Q: What does DFT (r2SCAN) give for CsHfO(BO3) in P-62m?
A: The formation energy is -2.98 eV per atom.

Q: What does DFT (LDA) give for BaOs2As2 (barium osmium arsenide) in I4/mmm?
A: The formation energy is -0.39 eV per atom.